First-principles data

crystal & symmetry & case & functional & remark & result \\
\hline
an O vacancy in amorphous In-Ga oxide (In:Ga = 3:1) & - & 180-atom sample no. 1 & DFT-r2SCAN & a learned potential made the glass; not checked against measurements & minimax barrier for long-range diffusion starting at the lowest-energy site, charge state +2 1.34 eV \\
the second transition state in the aqueous cleavage of the Si-H bond of Si(OSiH3)3-H (a cluster model of silicon's native oxide) by NH3 & - & 3 further explicit waters, etchant at 1 mol/L, associative path; at this point: Si-H breaks and 3 H transfers & B3LYP-D4/C-PCM & - & internuclear distance of the scissile Si–H bond to the leaving group 1.646 Å; imaginary frequency (absolute value) 873 cm^-1 \\
H adatom layer on NiAl(110) terminated by both Al and Ni atoms & - & 0.94 nm² surface supercell & r²SCAN+rVV10//rev-vdW-DF2 & not checked against measurements; the surface itself rearranges & mean reaction energy per adsorbate for forming the adlayer from H$_2$(g), at 21.3 nm⁻² -0.08 eV; mean reaction energy per adsorbate for forming the adlayer from H$_2$(g), at 23.4 nm⁻² -0.02 eV \\
Au & Fm$\bar{3}$m, #225 & As replacing Au at the coherent twin interface with (111) twin plane, with respect to the same site in the bulk & RPBE on rescaled r²SCAN geometries (VASP) & not checked against measurements & E$_{site}$ at d = 0.0 Å from the fault center (hexagonal layer) -0.025 eV; site energy ΔE in a cubic (ABC) stacking environment, 2.4 Å from the central plane of the planar defect -0.021 eV \\